Calculated properties

crystal & symmetry & system & theory & volume [Å³ per atom] \\
\hline
La2CoGa8 & P4/mmm & +1% uniaxial strain along [100] & PBEsol & 19.3 \\